Calculated properties

Task: estimate the rev-vdW-DF2 result for CCHCH2CCCH2CH2CO* on Ir(211).
Answer: shortest C–Ir bond length between adsorbate and surface 1.97 Å, shortest O–Ir bond length between adsorbate and surface 2.16 Å, max. C-C bond length (adsorbate) 1.55 Å and intra-adsorbate C–O bond length 1.26 Å